{"compound": "PdNi3", "space_group": "P4/mmm", "method": "DFT (PBE)", "V/N [Å^3/atom]": 12.1}